Simulation summary

Formula & Space group & Case & Functional & Result \\
\hline
ordered AlSb0.25As0.75 & P-43m, No. 215 & +1.5% (001) biaxial strain & r²SCAN & energy relative to the unstrained structure 3.663 meV per atom; mean biaxial stress (tension positive) 1.575 GPa \\
anatase-type ZrO2 & - & +1.5% axial strain in the [001] direction & r²SCAN & energy relative to the unstrained structure 1.167 meV per atom; axial stress under uniaxial loading (tensile positive) 1.965 GPa \\
Na6S5O & P31m, No. 157 & -1.5% (0001) biaxial strain & BLYP & energy relative to the unstrained structure 2.028 meV per atom; mean biaxial stress (tension positive) -0.933 GPa \\
In2GaPSb2 & I-4m2, No. 119 & -1% axial strain in the [001] direction & PBEsol & energy relative to the unstrained structure 0.458 meV per atom; axial stress under uniaxial loading (tensile positive) -0.492 GPa \\
ScGaO3 & P6_3/mmc, No. 194 & +2.4% (11-20) biaxial strain & PBEsol & energy relative to the unstrained structure 11.52 meV per atom; mean biaxial stress (tension positive) 6.987 GPa \\
WSSe & - & sheet, +2% uniaxial strain along a shortest lattice vector & r²SCAN & energy relative to the unstrained structure 4.763 meV per atom; in-plane uniaxial stress (+ tensile, − compressive) 2.499 N/m \\
Si4GeC2Sn & Pm, No. 6 & +1.5% (100) biaxial strain & SevenNet-0 (machine-learned potential) & energy relative to the unstrained structure 3.180 meV per atom; mean biaxial stress (tension positive) 2.059 GPa \\
Ga5AsSb4 & I-4m2 & +1% biaxial strain in the (110) plane & PBE & energy relative to the unstrained structure 1.281 meV per atom; mean biaxial stress (tension positive) 0.780 GPa \\